Simulation summary

When MoOF4 on Mo(110) with 14.3 preadsorbed Zn atoms per nm² (1.12 nm² cell) is calculated with RPBE//rev-vdW-DF2 (remark: the same calculation in rev-vdW-DF2 missed its lab check on clean surfaces), the binding energy to the surface (negative if bound) is -0.30 eV.

We ran harmonic transition-state theory on r2SCAN+rVV10//rev-vdW-DF2 on Me-amd elimination, SiCl3N(C(CH3)(NCH3))(CH3)* → Me-amd* + SiCl3*, on Ni/Si-terminated NiSi(010) (b < a < c axis convention) (Me-amd: N,N'-dimethylacetamidinate) (remark: the same calculation in rev-vdW-DF2 missed its lab check on barriers; a lower, chelated state may have been missed; the saddle is mainly another motion than the bond's breaking) and found that its log10 kf(200 °C) in s⁻¹ is -0.3, its log10 kf(300 °C) in s⁻¹ is 2.0 and its log10 kf(400 °C) in s⁻¹ is 3.6.

When Sn at the coincidence interface of Rh(111) with Ta-terminated WC-type TaN(0001) (substituting on the most compressed Rh site, one solute atom per 1.00 nm², matched at 16:13 surface cells, rotated by 13.9°, TaN strained by 1.5% and 1.5%) is calculated with DFT-r2SCAN (remark: not checked against measurements; an idealized interface, with no sites tried inside the TaN), the segregation energy from substitutional solution in bulk rhodium (negative when the solute is bound) is 0.05 eV.

We ran harmonic transition-state theory on optB88-vdW//rev-vdW-DF2 on the ethylcyclopentadienyl-splitting step Al(CH3CH(CH2)CH3)2(EtCp)* → Al(CH3CH(CH2)CH3)2* + (EtCp)* on the Al-terminated Ni2Al3(10-11) surface (remark: the same calculation in rev-vdW-DF2 missed its lab check on barriers; an adsorbate's ring lies on the surface, and has nearly left its metal) and found that its log10 kf(200 °C) in s⁻¹ is 10.8, its log10 kf(300 °C) in s⁻¹ is 11.2 and its log10 kf(400 °C) in s⁻¹ is 11.4.